r2SCAN run on rhombohedral GaInAg2Ca4 (space group R-3m, #166), (11-20) surface plane, film thickness 7.8 Å finished: surface formation energy = 0.7 J/m^2
r2SCAN+rVV10 run on rhombohedral Bi2PoSe2 (space group R3m, #160) finished: reciprocal of the direction-averaged inverse hole effective mass = 0.322 mₑ
vdW-DF2 run on H2MnAsO5 (space group C2/c), neutral H vacancy, 36-atom cell, from the pure elements (remark: not the ground state; doubtful: it includes the strain energy of another functional's geometry) finished: formation enthalpy = 1.0 eV
PBEsol run on monoclinic Cd6SSe2Te3 (space group Cm, #8) finished: bulk modulus B = 46 GPa
r2SCAN run on triclinic Zn11NiMg (space group P-1, #2) (remark: doubtful: the cells may differ in a second way, such as a distortion that only some of them made, so their differences needn't come from the stated change) finished: lattice parameter along the a axis = 5.055 Å, length of lattice vector b = 6.526 Å, c lattice constant = 6.576 Å
N12 run on hexagonal Cr3Zr2Si (space group P63/mmc, #194) finished: DOS within ~0.4 eV of EF = 0.942 states/eV per atom
PBEsol run on L12 Fe3Pt (space group Pm-3m), (311) surface, 6.6 Å film finished: surface formation energy = 2.6 J/m^2
r2SCAN run on PtPdNi2Si2 (space group P4mm) finished: bulk modulus B = 216 GPa
HSE06 run on hexagonal AlBaGe (space group P63/mmc, #194) finished: DOS within ~0.4 eV of EF = 0.406 states/eV per atom
r2SCAN+SOC run on Rh4CuAl5 (space group P4/mmm) finished: calculated band-gap energy = 0.0 eV
LDA run on K2OsO2Cl4 (space group I4/mmm), (101) surface, 21.7 Å film (remark: doubtful: it includes the strain energy of another functional's geometry) finished: surface formation energy = 0.1 J/m^2
v2-sregTM run on LaAg2Zn10 (space group P-1), neutral Ag-on-Zn antisite (next to 2 Ag, 1 La and 11 Zn), 26-atom cell finished: DOS within ~0.4 eV of EF = 0.390 states/eV per atom
PBEsol run on monoclinic Tl2CaI4 (space group C2/m, #12), (100) surface plane, film thickness 6.5 Å finished: E_vac − E_CBM = 3.2 eV
PBEsol run on rhombohedral In2Ag7Ba3 (space group R-3m, #166) finished: lattice parameter along the a axis = 6.024 Å, c lattice constant = 27.77 Å, crystal density = 7.972 g/cm³, mean nearest-neighbor separation = 2.980 Å, closest atom–atom distance = 2.812 Å
HSE06 run on tetragonal NbTa8 (space group I4/mmm, #139), neutral niobium-on-tantalum antisite (NbTa) (next to 8 Ta), supercell size: 27 atoms finished: DOS within ~0.4 eV of EF = 1.107 states/eV per atom
LDA run on monoclinic Hg3SSe2 (space group Cm, #8), zinc on the mercury site (ZnHg) (next to 1 S and 3 Se), 1-in-18 replacement (remark: doubtful: it includes the strain energy of another functional's geometry) finished: substitution energy = -1.0 eV
PBEsol run on monoclinic AgCo2Sb4 (space group C2/m, #12) finished: lattice parameter along the a axis = 7.294 Å, length of lattice vector b = 4.214 Å, c lattice constant = 9.259 Å, crystal density = 8.622 g/cm³, mean nearest-neighbor separation = 2.630 Å, mean separation ⟨d⟩ between cobalt and its 8 closest neighbors = 2.653 Å
MACE-MPA-0 (machine-learned potential) run on rhombohedral InTi3S6 (space group R-3, #148), (11-20) surface plane, film thickness 5.8 Å finished: surface formation energy = 0.4 J/m^2
r2SCAN run on tetragonal Ir4MnY2Si3 (space group P-4m2, #115) (remark: not the ground state) finished: lattice parameter along the a axis = 4.064 Å, c lattice constant = 10.18 Å
HSE06 run on glaserite-type Mo2NaCs3O8, neutral cesium monovacancy (VCs) (6-fold site), supercell size: 28 atoms (remark: doubtful: the run may have ended in a false, metastable or unconverged electronic or spin state) finished: calculated widest gap in the density of states around EF = 4.284 eV, largest local spin magnetic moment μ_spin = 0.323 μB
LDA run on SrRh2 (space group P63/mmc), (10-10) surface, 4.7 Å film finished: DOS within ~0.2 eV of EF = 1.293 states/eV per atom
r2SCAN run on RbCrVCl6 (space group P312) finished: lattice parameter along the a axis = 6.276 Å, c lattice constant = 7.435 Å, crystal density = 2.626 g/cm³, mean nearest-neighbor separation = 2.486 Å, closest atom–atom distance = 2.376 Å
PBEsol run on zinc-blende gallium phosphide (space group F-43m, #216), chromium on the gallium site (CrGa), 1-in-27 replacement (remark: doubtful) finished: substitution energy = 1.6 eV
PET-OMat-S (machine-learned potential) run on cubic CoCd3O4 (space group Pm-3m, #221) (remark: not the ground state) finished: Debye temperature (elastic) = 351.4 K
PBEsol+DMFT run on triclinic Fe2Ta2LaSr3O12 (space group P1, #1), fluorine on the oxygen site (FO) (site 3 of 12), doped with 8.33% fluorine finished: largest long-lived d-shell local moment in the paramagnetic state = 3.836 μB, largest equal-time local magnetic moment of any d shell = 3.860 μB
PBEsol run on orthorhombic TiWTa2C4 (space group Cmmm, #65), neutral tantalum-on-tungsten antisite (TaW), pure-element reservoirs, 32-atom supercell finished: formation enthalpy = -1.5 eV
SevenNet-0 (machine-learned potential) run on monoclinic Co5V (space group C2/m, #12) finished: Debye temperature (elastic) = 404.9 K
HSE06 run on trigonal CrTi2N3 (space group P-3m1, #164), neutral chromium monovacancy (VCr), supercell size: 48 atoms finished: cell spin magnetic moment = 15.14 μB, largest local spin magnetic moment μ_spin = 2.514 μB
optB88-vdW run on cubic MoNaF6 (space group Fm-3m, #225), (001) surface plane, film thickness 8.3 Å finished: net magnetization = 0.1 Bohr magnetons per atom
r2SCAN run on tetragonal Pt6IrFe (space group I4/mmm, #139), (100) surface plane, film thickness 5.8 Å finished: DOS within ~0.2 eV of EF = 1.209 states/eV per atom, spin polarisation in the vicinity of the Fermi level = 1.80 %, largest local spin magnetic moment μ_spin = 3.588 μB
r2SCAN+SOC run on orthorhombic Ga2Ca3Ge2 (space group Immm, #71), neutral germanium monovacancy (VGe), supercell size: 35 atoms finished: DOS within ~0.4 eV of EF = 0.324 states/eV per atom
HISS run on orthorhombic GdSeO3Cl (space group Pnma, #62), (010) surface plane, film thickness 7.0 Å finished: largest local spin magnetic moment μ_spin = 6.917 μB